Simulation summary

Formula, Space group, Case, Theory, Remark, Result
bare tungsten(110), -, "reaction [C4H9N]H* + HfCp(NMe2)3 → [C4H9N]Hf(C5H5)(NMe2)2* + HNMe2 (HfCp(NMe2)3 = (cyclopentadienyl)tris(dimethylamido)hafnium) at a full inhibitor layer of butylamine (bound by BuNH2 → C4H10N* + ½ H2; 6.1 per nm²), A = 1.48 nm² per cell", r2SCAN+rVV10, "not checked against measurements; from a constrained structure, not a true saddle", ETS − E(separated reactants) 11.68 eV; transition-state energy relative to the adsorbed state 12.29 eV
aqueous [Ir(NH2OH)(H2O)5]³⁺, -, "octahedral, singlet, ligand bound by 1 amine N, protonated at O on N; ligand, in any protonation state: hydroxylamine", ωB97M-V/SMD//B3LYP-D4 with no outer waters, -, IAO charge on Ir 1.36 e; partial charge of the coordinated NH₂OH group in the intrinsic atomic orbital basis 0.38 e; mean IAO fragment charge per aquo ligand 0.25 e; IAO partial charge of the most positively charged hydrogen atom 0.459 e
intralayer interstitial S_i in unsupported monolayer GaS, -, -, dielectric-dependent range-separated hybrid r2SCAN, such values missed their lab check, acceptor ionization energy (0/-) 3.89 eV; (0/-) charge transition level below the CBM 0.41 eV; ε(0/-1) − E_vac -3.45 eV
an isolated pair of neutral Si and Hg atoms, -, "lowest electronic state found, classical scattering by the repulsive part of the potential, by centre-of-mass energy", scalar-relativistic CCSD(T), not checked against measurements, MTCS at 100 eV 4.13 Å²; MTCS at 300 eV 2.58 Å²; MTCS at 1000 eV 1.35 Å²
"bare, unpassivated (110) RuAl", -, "surface Ru atom (bonded to H, 6 Al and 4 Ru, and to S of the adsorbate; 0.2 Å above the adsorbate-free surface's top heavy atom) beside reacted EtSH (split into C2H5S (on Ru) and H (on Ru)), adsorbate coverage of 1.00 per nm²", r2SCAN ΔSCF on r2SCAN+rVV10 geometries, "its lab check passed, but had no case like this; other products may be lower", ΔBE(Ru 3d5/2) vs. the substrate peak 0.45 eV; initial-state term of ΔEB(Ru 3d5/2) relative to the substrate line 0.49 eV; Ru 3d5/2 core-level shift from the substrate line (final-state part only) -0.04 eV
silicon-I, -, "interstitial chlorine (Clᵢ), N↑ − N↓ equivalent to 0 μB at q = +1 and 1 μB at q = 0", DD-r2SCAN, -, configuration-coordinate difference ΔQ between the q = +1 and q = 0 equilibrium geometries 1.23 amu^½ Å; ΔR_max between charge states +1 and 0 0.17 angstrom
antifluorite diiridium phosphide, -, "(111)-oriented single crystal, current direction [101̄], completely diffuse boundary scattering at the surfaces", r2SCAN + a Boltzmann size-effect model, not checked against measurements; its bulk resistivity comes from a calculation that missed its lab check; the lattice has imaginary phonons at 295 K in one or more functionals, resistivity of a 5 nm wide square wire at 295 K 23.6 μΩ-cm; resistivity of a 10 nm wide square wire at 295 K 13.6 μΩ-cm; resistivity of a 20 nm wide square wire at 295 K 8.55 μΩ-cm
pre-reaction complex of the gas-phase ligand exchange Ni(CH₂CHCH₂)₂ + Zn(C₂H₅)₂ → Ni(CH₂CHCH₂)(C₂H₅) + Zn(CH₂CHCH₂)(C₂H₅), -, singlet spin state, ωB97M-V//ωB97X-D3(BJ), not checked against measurements, 298 K enthalpy referenced to the isolated reactants -17.2 kJ/mol
"ZrO₂:Ce (Pca2₁, Ce on 6.25% of cation sites)", -, "biaxially strained (+3%) (111) film, single Zr₃₀Ce₂O₆₄ SQS, coherent polarization reversal through the tetragonal structure", DFT-PBEsol, the same calculation in r2SCAN+rVV10 missed its lab check; probably an upper bound; the tetragonal structure is distorted; real films switch at far lower fields, "Ec (intrinsic, max. path slope, forward) 11.6 MV/cm; homogeneous-switching coercive field from the path's steepest slope, backward 5.6 MV/cm"
orthorhombic nickel monosilicide, Pnma, aluminum incorporated on the nickel sublattice (Al_Ni), r2SCAN + defect scattering theory, not checked against measurements, "orientationally averaged specific residual resistivity (dilute limit) 16.9 μΩ cm per at.%; Δρ0,a/c in the dilute limit 12.1 μΩ cm per at.%; Δρ0,b/c in the dilute limit 16.0 μΩ cm per at.%; Δρ0,c per at.% in the dilute limit 22.5 μΩ cm per at.%"
gas-phase dissociation Si(SiMe3)F3⁺ → Si(SiMe3)F2 + F⁺, -, -, ωB97M-V//ωB97X-D3(BJ), not checked against measurements, reaction energy for dissociation at 0 K 14.81 eV
4H-silicon carbide, P6₃mc, "interstitial silver (Agᵢ), net magnetization 1 μB (q = +2), 0 μB (q = +1), metastable geometry for q = +1", DFT-HSE06, "such barriers missed their lab check, and real ones can be far lower", "Marcus-theory energy barrier to hole capture, initial charge +1 0.06 eV"
surface reaction cyclo[CH(O)CHCHCHCH](ads) → Cp(ads) + O(ads) on Ir(111), -, -, r2SCAN+rVV10//rev-vdW-DF2, the same calculation in rev-vdW-DF2 missed its lab check, "forward barrier Ea,fwd, referenced to the adsorbed reactant 1.07 eV"
InGaZnO₄ in a low-density amorphous state at 5.53 g/cm³, -, "O atom (bonded to 1 Ga and 2 Zn; 3.65 Å from the defect) at an O vacancy holding one H (charge +1; as H on metal; the missing O was bonded to 1 In and 2 Ga; nearest metals Ga at 1.8 Å, Ga at 1.8 Å, In at 2.2 Å, Zn at 3.4 Å and In at 3.4 Å)", LAK on r2SCAN geometries, such values missed their lab check; a learned potential made the glass, NQCC C_Q for ¹⁷O 4.24 MHz
wurtzite gallium nitride, -, "silicon incorporated on the nitrogen sublattice (Si_N), N↑ − N↓ equivalent to 0 μB at q = +5 and 1 μB at q = +4", HISS, it has rearranged away from the named sites; one charge is never the lowest (negative U); the same atoms are lower as another defect; an unsure charge correction; this method missed its lab check, (5+/4+) charge transition level above the VBM 1.10 eV; (5+/4+) charge transition level below the CBM 2.96 eV
amorphous In-Ga-Zn-O (In:Ga:Zn = 2:1:1), -, "O atom (bonded to 2 In, 1 Ga and 1 Zn at 1.85 to 2.33 Å), no defects, quench #2", r2SCAN with semicore states, such values missed their lab check; a learned potential made the glass, NQCC C_Q for ¹⁷O -2.63 MHz
subsurface interstitial F under the Si-terminated C54-TiSi2(111) surface, -, "axes a < b < c, the most weakly bound atom of an adsorbed layer of 10.3 F atoms/nm² (7 per cell), with the others left on the surface, most stable site up to 2.15 Å deep", rev-vdW-DF2, "this method missed its lab check on pure metals; the clean surface is partly reconstructed; the layer reconstructs the surface, and other reconstructions may be lower", ΔE relative to on-surface F 3.80 eV
alpha-gallium oxide, -, boron incorporated on the oxygen sublattice (B_O), DFT-HSE06, this charge state isn't settled, "nearest-neighbour B–Ga distance, charge state -2 1.95 angstrom; off-center displacement of B (charge state -2) 0.03 angstrom"
rutile GeO2, P42/mnm, "N on O's site, charge -1, no free-carrier scattering, averaged over directions", PBEsol (partly with r2SCAN force constants) + T-matrix and Boltzmann transport, the same calculation in r2SCAN missed its lab check on dopants that give free carriers; the defect's scattering is probably a little low, "300 K lattice thermal conductivity at a defect density of 1E17 cm-3 44.9 W/(m·K); lattice thermal conductivity (LTC) with 1 × 10^18 defects/cm^3 at room temperature 44.9 W/(m·K); κL at room temperature with 1 × 10¹⁹ defects/cm³ 44.7 W/(m·K); κ_latt(300 K) at a defect concentration of 1×10²⁰ cm⁻³ 43.0 W/(m·K); κph (T = 300 K, n_def = 1 × 10²¹ cm⁻³) 33.8 W/(m·K)"
Zn/Zr co-doped rocksalt AlN with 8.33% Zn and 8.33% Zr on the cation sites, -, "cell and ions relaxed to zero stress, single Al₄₀Zn₄Zr₄N₄₈ SQS cell", HSE06 on r2SCAN+rVV10 geometries, not checked against measurements, "E_VBM − E_VBM(wurtzite), aligned at the anions 0.31 eV; conduction band minimum relative to that of the wurtzite phase, anion-aligned -0.17 eV"
bare platinum(111), -, "full inhibitor layer of ethanol (bound by EtOH → C2H5O* + ½ H2), surface cell area 1.67 nm², 4.2 molecules nm⁻²", optB88-vdW//r2SCAN+rVV10, r2SCAN+rVV10 missed its lab check on layers' densities and losses, mean energy of reaction per molecule -0.53 eV; reaction energy of re-inserting the least stable molecule into the layer -0.28 eV
gas-phase dissociative ionization e⁻ + Ta(allyl)Cl4 → Ta(allyl)Cl3 + Cl⁺ + 2 e⁻, -, -, PBE0-D3(BJ)//ωB97X-D3(BJ), not checked against measurements, thermochemical threshold at 0 K 16.25 eV
amorphous ternary oxide containing indium and gallium in a mole ratio of 2 to 1, -, "O atom (bonded to 3 In and 1 Ga; 3.43 Å from the defect) at interstitial H (charge +1; as a hydroxyl; nearest metals Ga at 2.5 Å, Ga at 2.6 Å, Ga at 2.6 Å, In at 2.8 Å and In at 2.9 Å)", DFT-r2SCAN, "not checked against measurements; a learned potential made the glass; without the cell's charged background, about 0.2 eV higher per unit of positive charge; with the core hole its sign may differ", "initial-state O 1s core-level shift (CLS) from the mean O binding energy in the defect-free film 0.13 eV; ΔEB(O 1s, initial state) with respect to the same site in the defect-free cell -0.27 eV"
"bare, unpassivated (101̄0) AlN", -, "Ga atom (bonded to 3 C, and to N of the surface) of intact adsorbed GaMe3, adsorbate coverage of 1.08 per nm²", r2SCAN ΔSCF on r2SCAN+rVV10 geometries, "not checked against measurements; partly dissociated, with a bond stretched by over 18%; at best metastable, as a reacted form is lower", XPS shift ΔEB of Ga 2p3/2 relative to Ga with 3 C neighbours in trimethylgallium vapour -1.27 eV; initial-state part of the Ga 2p3/2 shift (relative to Ga bonded to 3 C in gaseous GaMe3) 0.10 eV; final-state (screening) part of the Ga 2p3/2 shift (relative to Ga bonded to 3 C in gaseous GaMe3) -1.37 eV